{"compound": "a-SiO2 (4.1 OH/nm²)", "system": "reaction [C4H10O3P]* + Ru(chd)(CO)3 → [C4H10O3P]Ru(chd)(CO)2* + CO (Ru(chd)(CO)3 = tricarbonyl(1,3-cyclohexadiene)ruthenium) at a full inhibitor layer of butylphosphonic acid (bound by BuPO3H2 + OH* → PC4H10O3* + H2O; 3.4 per nm²), in-plane cell area 1.45 nm², pressure of the gas 10 Pa", "method": "transition-state theory on rev-vdW-DF2//r²SCAN+rVV10", "remark": "not checked against measurements; from a constrained structure, not a true saddle; one patch of a glass that a learned potential made; the slab has a lower form; with estimated vibrations", "Arrhenius activation energy of the reaction from the adsorbed state (250 °C) [eV]": 1.85, "log10 of the rate constant of the reaction from the adsorbed state in s⁻¹ (250 °C)": -3.9, "log10 of the reverse rate constant in s⁻¹ (250 °C)": 9.6, "log10 of the reaction probability per collision (250 °C)": -17.6}
{"compound": "ruthenium aluminide", "space_group": "Pm-3m", "system": "Ir at the Ru position (Ir_Ru)", "method": "r2SCAN", "remark": "not checked against measurements", "formation energy relative to that of Ir's most stable site (extreme Ru-rich limit, where a native defect costs no energy) [eV]": 0.00, "formation energy relative to that of Ir's most stable site (extreme Al-rich limit, where a native defect costs no energy) [eV]": 0.00, "formation energy relative to that of Ir's most stable site (chemical potentials midway between their two extremes) [eV]": 0.00}
{"compound": "amorphous In-Ga-Zn oxide (In:Ga:Zn = 2:3:1)", "system": "Zn atom (neighbours O at 1.91, 1.97, 2.03, 2.09 and 2.47 Å; nearest metal In at 2.91 Å; 4.85 Å from the defect) at an O vacancy (charge +1; the missing O was bonded to 2 In and 1 Ga; nearest metals In at 1.7 Å, Ga at 1.8 Å, In at 2.5 Å, Ga at 2.9 Å and Zn at 3.0 Å)", "method": "HSE06 on r²SCAN geometries", "remark": "not checked against measurements; a learned potential made the glass; the isotropic part lacks core polarization; this form is never the stable one in HSE06", "isotropic ⁶⁷Zn hyperfine coupling [MHz]": 13.4, "principal ⁶⁷Zn hyperfine value (smallest in size) [MHz]": 12.5, "principal ⁶⁷Zn hyperfine value (middle in size) [MHz]": 12.7, "principal ⁶⁷Zn hyperfine value (largest in size) [MHz]": 14.8}
{"compound": "Ir_5 cluster on the clean α-Al2O3(0001) surface", "system": "no reaction with the surface", "method": "PBEsol", "remark": "the same calculation in r2SCAN+rVV10 missed its lab check; the flat form isn't level", "energy of the heaped or upright form less the flat-lying form [eV]": -0.16}
{"compound": "cobalt disilicide", "system": "A-type step on the (111) surface, fluorite phase, 7-coordinate Si atom (bond cutoff 2.76 Å) on the unreconstructed (112) vicinal surface, steps one trilayer high, 8.7 Å wide terraces capped by a full Si–Co–Si trilayer, edge termination favoured by PBEsol at midpoint chemical potentials, Si-rich by 1 atom per repeat compared with crystal and terraces, with minimum coordination 5 at Si", "method": "PBEsol", "outward displacement from the bulk site (normal to the vicinal surface) [Å]": -0.07, "mean change in its bond lengths from the bulk [%]": -2.2}
{"compound": "step AlBr(ad) + H(ad) → Al(ad) + HBr(ad) on the Al termination of Al3Ti(110)", "method": "harmonic transition-state theory on r²SCAN+rVV10//rev-vdW-DF2", "remark": "the same calculation in rev-vdW-DF2 missed its lab check on barriers; only an estimate, as no saddle converged", "log10 of the forward rate constant in s⁻¹ (200 °C, per site at unit coverages)": -7.6, "log10 of the forward rate constant in s⁻¹ (300 °C, per site at unit coverages)": -3.9, "log10 of the forward rate constant in s⁻¹ (400 °C, per site at unit coverages)": -1.3, "log10 of the backward rate constant in s⁻¹ (300 °C, per site at unit coverages)": 10.6}
{"compound": "Cu4 cluster adsorbed on Si(111) with 1 ML H (H to top Si atom ratio of 1:1)", "method": "r²SCAN+rVV10", "remark": "this method missed its lab check; reactions weren't searched for, so a lower one may exist", "energy of a form that breaks surface bonds, relative to the lowest intact form [eV]": -0.74}
{"compound": "glassy InGaZnO4", "system": "O atom (bonded to 2 In, 1 Ga and 1 Zn; to 1 In, 1 Ga and 1 Zn without the defect; 3.61 Å from the defect) at interstitial H (charge +1; as a hydroxyl; nearest metals Zn at 2.5 Å, Zn at 2.5 Å, In at 2.6 Å, In at 2.8 Å and In at 3.1 Å)", "method": "LAK on r²SCAN geometries", "remark": "such values missed their lab check; a learned potential made the glass; includes a lasting rearrangement of the glass", "quadrupole coupling C_Q of ¹⁷O [MHz]": 2.57}
{"compound": "SiH2F adsorbed on the Rh(111) surface", "method": "RPBE//rev-vdW-DF2", "remark": "the same calculation in rev-vdW-DF2 missed its lab check; some starts fell apart, so it may be short-lived", "formation energy (against HF(g), SiH4(g) and H2(g)) [eV]": -1.51}
{"compound": "glassy In2O3", "system": "O atom (bonded to 3 In; 3.09 Å from the defect) at an O vacancy (charge 0; the missing O was bonded to 4 In; nearest metals In at 1.6 Å, In at 1.8 Å, In at 2.2 Å, In at 2.5 Å and In at 3.6 Å)", "method": "HSE06 on r²SCAN geometries", "remark": "such values missed their lab check; a learned potential made the glass", "quadrupole coupling C_Q of ¹⁷O [MHz]": -2.49}
{"compound": "the fifth transition state in the aqueous cleavage of the Si-O bond of SiF3-OB(OH)3⁻ (a cluster model of borosilicate glass) by H3PO4", "system": "3 further explicit waters, etchant at 1 mol/L, associative path; at this point: Si-O breaks", "method": "ωB97M-V/SMD//B3LYP-D4", "Si-O Wiberg bond order (bond to the leaving group)": 0.15, "intrinsic atomic orbital charge on the central Si [e]": 1.98, "intrinsic atomic orbital charge on the leaving O [e]": -0.73}
{"compound": "dissociative electron capture by RuCl2(NH2) in the gas phase giving RuCl2 + NH2⁻", "method": "ωB97M-V//ωB97X-D3(BJ)", "remark": "not checked against measurements", "thermochemical threshold energy at 0 K [eV]": 1.51}